Formula, System, Functional, Remark, Result
interstitial oxygen in low-density amorphous InGaZnO₄ (5.53 g/cm³), "site whose relaxed q = 0 state is a peroxy group, bonds in Å: first O to Zn 2.09 and In 2.12, second O to Zn 2.14 and In 2.15", DFT-HSE06, "a learned potential made the glass; not checked against measurements, and a related check on crystals missed; one site in one model", transition level above valence band (0/-2) 1.11 eV
"dried amorphous SiO2, with strained, exposed Si and 1.4 free OH per nm²", "surface Si atom (bonded to 3 O, and to Br of the adsorbate; 1.5 Å below the adsorbate-free surface's top heavy atom) beside reacted HfBr4 (split into Br3Hf (on O and Si) and Br (on Si)), coverage 0.69 per nm²", r2SCAN ΔSCF on r2SCAN+rVV10 geometries, "its lab check passed, but had no case like this; one small patch, and a learned potential made the glass; the surface is metastable, as it has a lower form; other products may be lower", "core-level Si 2p3/2 binding energy (from the vacuum level of the adsorbate-free surface, calibrated to one measured line) 109.47 eV; core-level Si 2p3/2 binding-energy shift (relative to the substrate's own line) 0.65 eV; initial-state part of the Si 2p3/2 shift (relative to the substrate's own line) 1.05 eV; final-state (screening) part of the Si 2p3/2 shift (relative to the substrate's own line) -0.40 eV"